Computed values

compound & symmetry & system & method & result \\
\hline
β-Ga$_{2}$O$_{3}$ & - & lithium-beryllium pair (LiGa–BeGa), charge 0, spin 1/2, on the Ga site with 4 O at a mean 1.84 Å and the Ga site with 4 O at a mean 1.84 Å, about C1 symmetry, nucleus: Ga with 6 O at 1.94 to 2.09 Å, 3.23 Å from the atom with the most spin & PBEsol on HSE06 geometries & e²qQ/h for ⁶⁹Ga -19.2 MHz; N↑ − N↓ in the atom's Voronoi cell -0.002 electrons \\
InGaZnO$_{4}$ & P2/m & magnesium-lithium pair (MgZn–LiZn), Ga and Zn ordered in rows, charge +1, spin 1, about Cs symmetry, nucleus: Ga with 4 O at 1.84 to 1.87 Å, 2.67 Å from the atom with the most spin, mean of 2 alike & HSE06 & e²qQ/h for ⁶⁹Ga 10.5 MHz; asymmetry parameter η 0.13; N↑ − N↓ in the atom's Voronoi cell -0.004 electrons; PAW-sphere s spin population of the atom -0.002 electrons; p-projected spin magnetization within the atom's PAW sphere -0.004 electrons; d-orbital spin population in the atom's PAW sphere 0.001 electrons \\